Simulation summary

DFT-r2SCAN run on Ag5Cu, (010)-oriented slab, ~8 Å thick ({11-20} of the parent hexagonal lattice) finished: density of states N(E) averaged over approximately EF ± 0.2 eV = 0.278 states/eV per atom